orthorhombic W2CaO7 [No. 36] by r2SCAN → ρ_calc 6.53 g/cm^3, decomposition energy ΔEd (compound minus competing phases) 66 meV per atom, energy of cohesion 6.36 eV atom⁻¹
tetragonal TiGeSb [No. 129] by r2SCAN → ρ_calc 7.13 g/cm^3, decomposition energy ΔEd (compound minus competing phases) -3 meV per atom, energy of cohesion 4.15 eV atom⁻¹, density of states at the Fermi level 0.41 per eV per atom
orthorhombic Pt2Ni [No. 62] by r2SCAN → ρ_calc 17.74 g/cm^3, decomposition energy ΔEd (compound minus competing phases) 23 meV per atom, energy of cohesion 5.44 eV atom⁻¹, density of states at the Fermi level 0.89 per eV per atom
Ca2Al2O5 [Ima2] by r²SCAN+rVV10 → ρ_calc 3.53 g/cm^3, decomposition energy ΔEd (compound minus competing phases) -4 meV per atom, energy of cohesion 6.27 eV atom⁻¹; vs experiment: density = 3480 kg/m³ (orthorhombic, prepared at 2500 MPa, X-ray density)
L12 GaFe3 by r2SCAN → ρ_calc 8.16 g/cm^3, decomposition energy ΔEd (compound minus competing phases) -26 meV per atom, energy of cohesion 4.33 eV atom⁻¹, density of states at the Fermi level 0.39 per eV per atom
orthorhombic CaNa2I4 [No. 65] by r²SCAN+rVV10 → ρ_calc 3.84 g/cm^3, decomposition energy ΔEd (compound minus competing phases) 2 meV per atom, energy of cohesion 3.10 eV atom⁻¹
rhombohedral Sb2SiTe4 [No. 166] by r²SCAN+rVV10 → ρ_calc 6.12 g/cm^3, decomposition energy ΔEd (compound minus competing phases) 110 meV per atom, energy of cohesion 2.94 eV atom⁻¹
tetragonal HgMgCa2S4 [No. 121] by r2SCAN → ρ_calc 3.28 g/cm^3, decomposition energy ΔEd (compound minus competing phases) 205 meV per atom, energy of cohesion 3.77 eV atom⁻¹
orthorhombic AlGa2Pt5 [No. 55] by r2SCAN → ρ_calc 16.05 g/cm^3, energy of cohesion 5.42 eV atom⁻¹, density of states at the Fermi level 0.273 per eV per atom
orthorhombic PbCaBa [No. 62] by rev-vdW-DF2 → ρ_calc 5.59 g/cm^3, decomposition energy ΔEd (compound minus competing phases) -44 meV per atom
tetragonal RuSnBa3O7 [No. 107] by r2SCAN → ρ_calc 6.90 g/cm^3, decomposition energy ΔEd (compound minus competing phases) 24 meV per atom, energy of cohesion 5.32 eV atom⁻¹, density of states at the Fermi level 0.20 per eV per atom
rhombohedral Ga2Mg3Se6 [No. 146] by r²SCAN+rVV10 → ρ_calc 3.98 g/cm^3, decomposition energy ΔEd (compound minus competing phases) 55 meV per atom, energy of cohesion 3.59 eV atom⁻¹
rocksalt chromium nitride by r2SCAN → ρ_calc 6.17 g/cm^3, decomposition energy ΔEd (compound minus competing phases) -318 meV per atom, energy of cohesion 5.00 eV atom⁻¹; vs experiment: density = 6.14 g/cm³ (fcc), cohesive energy = 5.15 eV per atom (rock-salt)
B1 calcium telluride by r²SCAN+rVV10 → ρ_calc 4.36 g/cm^3, decomposition energy ΔEd (compound minus competing phases) -998 meV per atom, energy of cohesion 4.29 eV atom⁻¹; vs experiment: density = 4.33 g/cm³ (B1), cohesive energy = 662 kJ/mol (heats of formation)
monoclinic Mg2Te3O8 [No. 15] by r2SCAN → ρ_calc 4.89 g/cm^3, decomposition energy ΔEd (compound minus competing phases) -27 meV per atom, energy of cohesion 4.28 eV atom⁻¹
orthorhombic SnIn2K2O6 [No. 63] by r2SCAN → ρ_calc 5.09 g/cm^3, energy of cohesion 4.29 eV atom⁻¹